DFT results

orthorhombic Ta4Nb2V [Cmmm, No. 65]
functional: BLYP
remark: doubtful: it includes the strain energy of another functional's geometry
mixing energy relative to Ta4V3 and Ta4Nb3 in the P6/mmm structure: 5.100 meV per atom